When Ru(C5H5)2/IrO2(110) (clean surface) (coverage 0.83 per nm², intact) is calculated with rev-vdW-DF2 (remark: partly dissociated, with a bond stretched by over 18%; distant slab atoms move, so it may depend on the cell's size; the thin slab distorts), the shortest Ru-Ir bond length between adsorbate and surface is 2.46 Å.